Computed values

FePTe (space group P21/c); r2SCAN; mean atomic volume 16.6 Å3/atom
Mg2Cd2Se3S (space group No. 1); SCAN+rVV10; mean atomic volume 25.5 Å3/atom
Ge7S2Se2Te3 (space group No. 166); PBEsol; mean atomic volume 22.5 Å3/atom
Sc3SiO (space group Pm-3m); HSE06; mean atomic volume 15.8 Å3/atom
In2Al2PSb3 (space group No. 115); r2SCAN; mean atomic volume 29.8 Å3/atom
In3Ga2B2P7 (space group No. 160); HSE06; mean atomic volume 20.0 Å3/atom
MgCd2HgTe4 (space group No. 6), at 6 GPa; PET-OMat-S (machine-learned potential); mean atomic volume 30.8 Å3/atom
OsB (space group No. 109); r2SCAN; mean atomic volume 10.4 Å3/atom
AlGaSe5 (space group No. 82); r2SCAN; mean atomic volume 25.3 Å3/atom
K4Cu4SeS3 (space group No. 44), +1.2% biaxial strain in the (010) plane; N12; mean atomic volume 22.3 Å3/atom
InGaAlSb3 (space group Cc); r2SCAN+D4; mean atomic volume 30.7 Å3/atom
Sc3Te2S2 (space group C2/m); LDA; mean atomic volume 22.1 Å3/atom